First-principles data

crystal; space group; theory; D_calc [g/cm3]; energy above the lowest-energy combination of other phases [meV atom⁻¹]; cohesive energy Ec [eV per atom]; density of states at the Fermi level [per eV per atom]
BaPd2As2; P4/mmm; r2SCAN+rVV10; 7.62; 12; 4.30; 0.28